Simulation summary

1. lead metaniobate (P-3), (01-11)-oriented surface: r²SCAN surface formation energy 0.55 J m-2
2. GeSiO4 (Cmmm): HSE06 calculated minimum direct band gap 5.29 eV, calculated band gap including spin-orbit coupling 5.29 eV
3. Sc5N4F (I4/m): r²SCAN shear elastic modulus 134 GPa, elastic modulus (E) 322 GPa
4. ZrTaNbON4 (Cmc21), gap: HSE06, wavelength: 248, period: 100, width: 30, height: 150: r2SCAN with the gap of HSE06, with independent particles film n at 248 nm 3.01, imaginary refractive index k of the film at 248 nm 1.63
5. ZnBeGeSiN4 (I-4): r²SCAN shear elastic modulus 139 GPa, elastic modulus (E) 341 GPa
6. Cs2MgGeTe4 (C2/c): r2SCAN+rVV10 magnetic moment 0.00 μB/atom
7. Li8TaO6 (P-1): HSE06 with independent particles ε_∞ (HSE06-IPA) 3.22, linear absorption coefficient at a wavelength of 193 nm from HSE06 hybrid-functional bands 2.43 per μm
8. GaRhSe3 (R3m): r2SCAN+rVV10 formation enthalpy -0.59 eV per atom